With DFT (r2SCAN), we obtain for LaY₃Te₄F₄ (P2/m, no. 10) a volume of 25.4 Å³ per atom. With r2SCAN+SOC, we obtain for Ga₂Al₂PSb₃ (R3m, no. 160) a volume of 27.0 Å³ per atom. With vdW-DF-cx, we obtain for LiRhS2 (P-3m1) a volume of 15.7 Å³ per atom. Calculations on MgHf₂Zr (P4mm, no. 99) with WC yield a volume of 22.0 Å³ per atom.